Computed values

formula	case	method	remark	binding energy of occupied level 9 counted down from the HOMO, degenerate levels counted once [eV]	binding energy of occupied level 10 counted down from the HOMO, degenerate levels counted once [eV]	binding energy of occupied level 11 counted down from the HOMO, degenerate levels counted once [eV]
gaseous BMe2I	name: iododimethylborane	G0W0@ωB97X-D3(BJ)//ωB97X-D3(BJ)	not checked against measurements	21.0	22.6	23.5
gaseous tBuI	name: tert-butyl iodide	G0W0@ωB97X-D3(BJ)//ωB97X-D3(BJ)	not checked against measurements	21.0	22.8	26.1
gaseous CClI3	name: chlorotriiodomethane	G0W0@ωB97X-D3(BJ)//ωB97X-D3(BJ)	not checked against measurements	21.8	23.6	27.3